DFT results

Crystal; Space group; System; Functional; Result
ordered GeS0.5Te0.5; Pm; (001) in-plane biaxial strain of +2%, no out-of-plane cell relaxation; DFT-PBEsol; "E_strained − E_unstrained 6.268 meV/atom; average in-plane normal stress (+ tensile, − compressive) 2.076 GPa"
rock-salt PbTe; Fm-3m; +2% biaxial strain in the (001) plane; GFN1-xTB (tight binding); "E_strained − E_unstrained 21.71 meV/atom; average in-plane normal stress (+ tensile, − compressive) 5.441 GPa"
ordered Zr0.5Ti4.5Ge3; Amm2; (010) in-plane biaxial strain of +0.8%; PET-OMat-S (machine-learned potential); "E_strained − E_unstrained 1.444 meV/atom; average in-plane normal stress (+ tensile, − compressive) 1.715 GPa"
chalcopyrite InLiTe2; -; (001) in-plane biaxial strain of +3%; DFT-PBE; "E_strained − E_unstrained 4.305 meV/atom; average in-plane normal stress (+ tensile, − compressive) 0.717 GPa"
SrTaNb2C6; Cm; -3.6% biaxial strain in the (010) plane, other dimensions held; PET-MAD-S 1.6 (machine-learned potential); "E_strained − E_unstrained 41.40 meV/atom; average in-plane normal stress (+ tensile, − compressive) -15.96 GPa"
gamma-InSe; -; +0.75% axial strain in the [11-20] direction; PBE+D3(BJ); "E_strained − E_unstrained 0.269 meV/atom; stress along the uniaxial loading direction (positive for tension) 0.389 GPa"
C2SiTi; P3m1; (0001) in-plane biaxial strain of +2%; DFT-r2SCAN; "E_strained − E_unstrained 10.50 meV/atom; average in-plane normal stress (+ tensile, − compressive) 7.446 GPa"
TaNbO5 (tantalum niobium oxide); Pmm2; applied [100]–[010] shear of +1.2%; DFT-PBEsol; "E_strained − E_unstrained 0.129 meV/atom; stress in shear 0.245 GPa"
HfPt3Si4 (hafnium platinum silicide); Pm; +2.4% axial strain in the [100] direction; PET-MAD-S 1.6 (machine-learned potential); "E_strained − E_unstrained 4.343 meV/atom; stress along the uniaxial loading direction (positive for tension) 3.505 GPa"
PbZrO3 (lead zirconium oxide); Pnma; +3% strain along [010], no Poisson relaxation; PET-OMat-S+D3(BJ) (machine-learned potential); "E_strained − E_unstrained 9.156 meV/atom; stress along the uniaxial loading direction (positive for tension) 6.654 GPa"
ordered WGe0.2Si1.8; Imm2; -1.2% axial strain in the [010] direction; PET-OMAD-S (machine-learned potential); "E_strained − E_unstrained 2.061 meV/atom; stress along the uniaxial loading direction (positive for tension) -4.097 GPa"
B2 MoTa; -; applied [001]–[110] shear of +1.8%; PET-OMat-S (machine-learned potential); "E_strained − E_unstrained 0.690 meV/atom; stress in shear 0.758 GPa"